Computed values

We ran r2SCAN on Zn incorporated on the In sublattice (Zn_In) (site 1 of 4) in trigonal In2AlP2As (space group P3m1, No. 156) (1 out of 16) (remark: doubtful) and found that its net spin moment of the cell is 0.435 μB and its largest spin moment on one atom is 0.036 μB.
When neutral interstitial H (H_i) in orthorhombic BaSrAl4O8 (space group Imm2, No. 44) (28-atom simulation cell) is calculated with r2SCAN (remark: doubtful: this method may have relaxed the cell to another structure than the given one), the net spin moment of the cell is 1 μB and the largest spin moment on one atom is 0.298 μB.
When Ta incorporated on the Te sublattice (Ta_Te) in tetragonal Fr4TeO5 (space group I4, No. 79) (1 out of 4) is calculated with r2SCAN, the net spin moment of the cell is 1 μB.
We ran LDA on Rh incorporated on the Cu sublattice (Rh_Cu) (site 1 of 2) in kesterite Cu2ZnGeS4 (space group I-4, No. 82) (1 out of 10) and found that its net spin moment of the cell is 2 μB and its largest spin moment on one atom is 1.062 μB.